First-principles data

Calculations on non-crystalline Al22.2Si9.6Hf5.2O63 with r²SCAN with HSE06's shift (remark: a learned potential made the glass) yield a calculated Tauc gap of 6.185 eV and a refractive index at 633 nm of 1.704. Calculations on amorphous Si79Li21 oxide with r²SCAN with HSE06's shift (remark: a learned potential made the glass) yield a calculated Tauc gap of 7.302 eV and a refractive index at 633 nm of 1.499. With r²SCAN with HSE06's shift, we obtain for non-crystalline GeSbS (atomic ratio Ge:Sb:S = 27:38:35) (remark: a learned potential made the glass; this method failed a lab check: Tauc gap, between like materials) a calculated Tauc gap of 0.526 eV. With r²SCAN with HSE06's shift, we obtain for non-crystalline GeSbTe (atomic ratio Ge:Sb:Te = 34:30:36) (remark: a learned potential made the glass; this method failed a lab check: Tauc gap, between like materials) a calculated Tauc gap of 0.242 eV. With r²SCAN with HSE06's shift, we obtain for non-crystalline Ta15.4Zr9.2Te6.2O69.2 (remark: a learned potential made the glass) a calculated Tauc gap of 4.383 eV and a refractive index at 633 nm of 2.116. Calculations on non-crystalline GeSbTeSe (atomic ratio Ge:Sb:Te:Se = 15:11:46:28) with r²SCAN with HSE06's shift (remark: a learned potential made the glass; this method failed a lab check: Tauc gap, between like materials) yield a calculated Tauc gap of 0.859 eV. Calculations on non-crystalline Hf18.8Al10.9La7.9O55.5N6.9 with r²SCAN with HSE06's shift (remark: a learned potential made the glass) yield a calculated Tauc gap of 4.277 eV and a refractive index at 633 nm of 2.051. Calculations on non-crystalline Si22.3Ti6.7Ba6.4O64.5 with r²SCAN with HSE06's shift (remark: a learned potential made the glass) yield a calculated Tauc gap of 4.602 eV and a refractive index at 633 nm of 1.671.